Simulation summary

DD-PBE0 on HSE06 geometries gives the vacancy-nitrogen pair (v_In–N_P) in zinc-blende InP (F-43m) (spin-1/2 center with charge -2, near-Cs symmetry) a total spin-up minus spin-down population of the In atoms of 0.05 electrons, a total spin-up minus spin-down population of the N atoms of 0.01 electrons and a total spin-up minus spin-down population of the P atoms of 0.95 electrons.